Calculated properties

Calculations on Cu3Ni (Cmmm) with PET-OMat-S (machine-learned potential) yield an atomic volume of 11 Å³ per atom. With GGA-PBE, we obtain for NbBiTe4 (P-6m2) a density of electronic states g(E) within roughly 0.2 eV on either side of the Fermi level of 0.847 states/eV per atom. Calculations on Zn4S5F3 (Imm2) with GGA-PBE yield a formation enthalpy of -0.8 eV atom⁻¹. Calculations on In3AlN4 (Pm) (on the lattice of Ga3AlN4) with GGA-PBE yield a mean nearest-neighbour distance of 1.888 Å and an average distance from the In site to its 4 nearest neighbors of 2.015 Å. Calculations on In2AlSb3 (I-4m2) with PBE+D3 yield a bulk elastic modulus of 45 GPa. With PW91, we obtain for Mn2GaAl2Pb (P4mm) a density of electronic states g(E) within roughly 0.2 eV on either side of the Fermi level of 0.456 states/eV per atom, a spin polarization P close to the Fermi level of -16.05 % and a maximum local spin moment of 2.488 μB. Calculations on IrCuPt (F-43m) with PET-OMat-S (machine-learned potential) (remark: without LO-TO splitting) yield a top zone-centre optical mode of 266 cm-1. Calculations on AlVAs2I2 (Amm2) (+3% uniaxial strain along [100], other dimensions held) with DFT-LDA yield a density of electronic states g(E) within roughly 0.4 eV on either side of the Fermi level of 0.622 states/eV per atom and a maximum local spin moment of 2.384 μB. With GGA-PBE, we obtain for AlInSb2 (P-4m2) (at a pressure of 8 GPa) an atomic volume of 29 Å³ per atom. Calculations on InSe (I4/mcm) (on the lattice of InTe) with GGA-PBE yield a theoretical direct band gap of 0.241 eV. Experimentally, unstrained InSe (rhombohedral, R3m) has a smallest direct gap of 1.35 eV. Calculations on Al2PAs (P3m1) (biaxially strained by +1% in the (0001) plane) with MACE-MPA-0 (machine-learned potential) yield a lowest zone-centre optic mode frequency (negative when imaginary) of 96.68 cm-1. With MACE-MPA-0 (machine-learned potential), we obtain for CrGaO3 (R3c) a bulk elastic modulus of 205 GPa.